Computed values

A neutral vacant Ti site (Va(Ti)) in Zr2TiN3 in P2/m (24-atom host supercell, chemical potentials taken from the elemental phases) was studied in MACE-MPA-0 (machine-learned potential), where its defect formation enthalpy ΔHf equals 2.68 eV.
SnSi2C3 in P3m1 was studied in DFT (PBEsol), where its volume equals 12.1 Å³ per atom.
the (001) TiGe2O6 surface in C2 (film thickness 17.6 Å) was studied in LDA+U, where its conduction band minimum below the vacuum level equals 4.61 eV.
Within DFT (PBEsol), the (001) baddeleyite-type NbNO surface in P2_1/c (film thickness 7.6 Å) is found to have a mean nearest-neighbour distance of 1.927 Å, a film thickness t from the outermost nuclear positions of 7.243 Å and a shortest nearest-neighbor distance of 1.885 Å.
The (11-20) surface of NiCo2Si6 in P-3m1 (5.6 Å film) was studied in BLYP, where its E_vac − EF equals 4.47 eV.
Within AM05, Hg2PbSnS4 in Cmmm (remark: doubtful: it includes the strain energy of another functional's geometry) is found to have a mixing enthalpy with respect to Cmmm Pb3SnS4 and Cmmm Hg3SnS4 of 22.85 meV atom⁻¹.
Ge substituting for C in HfZrC2 in R-3m (1 in 32) was studied in DFT (PBE) (remark: doubtful: it includes the strain energy of another functional's geometry), where its energy of substitution equals 3.06 eV.
A (001)-oriented surface of maslovite (PtBiTe) (film thickness 6.8 Å) was studied in DFT (PBE), where its mean nearest-neighbour distance equals 2.710 Å, its film thickness t from the outermost nuclear positions equals 5.363 Å and its shortest nearest-neighbor distance equals 2.644 Å.